Simulation summary

beta-BiAsO4; r²SCAN+rVV10; ρ_calc: 7.68 g/cm³; energy relative to competing phases: -147 meV atom⁻¹; atomisation energy per atom: 4.33 eV per atom [observed: density = 7.64 g/cm³ (tetrarooseveltite, scheelite type, from X-ray cell)]
BaPbTi2O6 (space group No. 99); r²SCAN; ρ_calc: 6.84 g/cm³; energy relative to competing phases: 6 meV atom⁻¹; atomisation energy per atom: 6.08 eV per atom
vacancy-ordered double perovskite Rb2PtI6; r²SCAN+rVV10; ρ_calc: 5.36 g/cm³; energy relative to competing phases: -56 meV atom⁻¹; atomisation energy per atom: 2.74 eV per atom
PdInCl7 (space group No. 2), no spin; r²SCAN+rVV10; ρ_calc: 3.47 g/cm³; atomisation energy per atom: 2.76 eV per atom